Calculated properties

At the r2SCAN level, an isolated sheet of SnS (tin monosulfide) (remark: doubtful: it relaxed to a cell whose proportions differ from the given one's by over 8%) shows a calculated energy band gap of 1.91 eV. According to PBE+D3(BJ), Au3Ag4In5 (space group P3m1) (+1% biaxial strain in the (0001) plane) has a calculated energy band gap of 0.00 eV.